First-principles data

Formula & System & Functional & Remark & Ea relative to separately adsorbed reactants [eV] \\
\hline
elementary step acac* + NH3* -> Hacac* + NH2* on the Cu(111) surface & Hacac: acetylacetone (enol), acac: acetylacetonate & optB88-vdW//rev-vdW-DF2 & the same calculation in rev-vdW-DF2 missed its lab check; a lower minimum lies just before the saddle & 0.82 \\
elementary step *H2O + *I → *HI + *OH on the Si-terminated (011) surface of PtSi (b < a < c setting) & - & r2SCAN+rVV10//rev-vdW-DF2 & the same calculation in rev-vdW-DF2 missed its lab check & 0.54 \\
surface reaction TiF4* + AlI2* → AlFI2* + TiF3* on the Al-terminated γ-TiAl(110) surface & - & optB88-vdW//rev-vdW-DF2 & the same calculation in rev-vdW-DF2 missed its lab check & 0.60 \\
conversion of adsorbed TiBr4 and adsorbed AlCl2 into adsorbed AlBrCl2 and adsorbed TiBr3 on Al-terminated Al3Ti(110) & - & rev-vdW-DF2 & this method missed its lab check; the program warned about an electronic state & 0.25 \\
the reaction N2H4* + Br* → NH2NH* + HBr* on Mo(111) & - & rev-vdW-DF2 & this method missed its lab check & 1.56 \\
reaction SiH4* + Cl* → SiH3* + HCl* on Mo/Si-terminated tetragonal MoSi2(110) & - & rev-vdW-DF2 & this method missed its lab check; the top lies below the separated reactants or products & 1.13 \\
adsorbed SiH4 + adsorbed F → adsorbed SiH3 + adsorbed HF on Si-terminated NbSi2(10-12) & - & RPBE//rev-vdW-DF2 & - & 1.48 \\
the reaction TaBr* + H* → Ta* + HBr* on Si-terminated TaSi2(10-12) & - & r2SCAN+rVV10//rev-vdW-DF2 & the same calculation in rev-vdW-DF2 missed its lab check; the saddle is mainly another motion than the bond's breaking & 3.05 \\
NH3 + F → NH2 + HF reaction with all species adsorbed on Ir(211) & - & optB88-vdW//rev-vdW-DF2 & the same calculation in rev-vdW-DF2 missed its lab check; a lower minimum lies just before the saddle & 0.83 \\
RhCl(PF3)2 + H → Rh(PF3)2 + HCl reaction with all species adsorbed on Rh(111) & - & rev-vdW-DF2 & this method missed its lab check; probably too high; only an estimate, as no saddle converged & 1.47 \\
TiSi(210) surface step from TiBr4* + H* to TiBr3* + HBr* (reaction on the Si-terminated slab, bulk cell b < c < a) & - & RPBE//rev-vdW-DF2 & the barrier may be too low, as DFT didn't follow the whole path & 1.34 \\
the reaction AlH(CH3)2* + TaCl5* → AlH(CH3)2Cl* + TaCl4* on Al-terminated Al3Ta(110) & - & optB88-vdW//rev-vdW-DF2 & the same calculation in rev-vdW-DF2 missed its lab check & 0.44 \\